- TiMnIrNi (space group P4_2/mmc, #131), using the TiMnIrRu cell parameters: PBEsol+DMFT maximum PM-phase persistent d-shell moment 3.662 Bohr magnetons, maximum short-time (τ = 0) d-shell moment 3.805 Bohr magnetons